Crystal, Case, Theory, Remark, Result
bare (0001) face of ruthenium, "reaction Cu(hfac)2 → C10HCuF12O4* + H* (by C-H scission; Cu(hfac)2 = bis(hexafluoroacetylacetonato)copper), 10 Pa gas pressure, 1.57 nm² cell", transition-state theory on optB88-vdW//r²SCAN+rVV10, r2SCAN+rVV10 missed its lab check on sticking probabilities; crowded by its periodic images; the adsorbed molecule has a nearly broken bond, Arrhenius activation energy of the reaction from the adsorbed state (250 °C) 1.41 eV; log10 of the rate constant of the reaction from the adsorbed state in s⁻¹ (250 °C) -0.1
clean (100) surface of TiN, "reaction Ru(acac)2(CO)2 → C12H13O6Ru* + H* (by C-H scission, with the H going to the surface's N; Ru(acac)2(CO)2 = bis(acetylacetonato)dicarbonylruthenium) at a full inhibitor layer of bis(dimethylamino)dimethylsilane (bound by SiMe2(NMe2)2 → SiC4H12N* + C2H6N*; 1.1 per nm²), less one molecule per cell,, 10 Pa gas pressure, 1.78 nm² cell", transition-state theory on optB88-vdW//r²SCAN+rVV10, not checked against measurements; with estimated vibrations, "Arrhenius activation energy of the reaction from the adsorbed state (250 °C) 1.21 eV; log10 of the rate constant of the reaction from the adsorbed state in s⁻¹ (250 °C) 1.4; log10 of the reverse rate constant in s⁻¹ (250 °C) 12.2; log10 of the forward rate per site in s⁻¹, ignoring the reverse reaction (250 °C) 1.4"
bare (111) face of copper, "reaction HfCp(NMe2)3 → C11H22HfN3* + H* (by C-H scission; HfCp(NMe2)3 = (cyclopentadienyl)tris(dimethylamido)hafnium) at a full inhibitor layer of thiophene (bound by thiophene → C4H3S* + ½ H2; 4.7 per nm²), 10 Pa gas pressure, 1.48 nm² cell", transition-state theory on rev-vdW-DF2//r²SCAN+rVV10, not checked against measurements; with estimated vibrations, Arrhenius activation energy of the reaction from the adsorbed state (250 °C) 1.91 eV; log10 of the rate constant of the reaction from the adsorbed state in s⁻¹ (250 °C) -5.6; log10 of the reaction probability per collision (250 °C) -20.5
amorphous HfO2 with 6.7 OH per nm², "reaction C3H7O* + H2O → iPrOH + OH* at a full inhibitor layer of isopropanol (bound by iPrOH + OH* → C3H7O* + H2O; 5.0 per nm²), 1.19 nm² cell, gas at 10 Pa", transition-state theory on rev-vdW-DF2//r²SCAN+rVV10, r2SCAN+rVV10 missed its lab check on layers' densities and losses; an unconfirmed saddle; one patch of a glass that a learned potential made; the top comes before the co-reactant splits; with estimated vibrations, Arrhenius activation energy of the reaction from the adsorbed state (250 °C) 0.91 eV; log10 of the rate constant of the reaction from the adsorbed state in s⁻¹ (250 °C) 6.7; log10 of the reaction probability per collision (250 °C) -3.8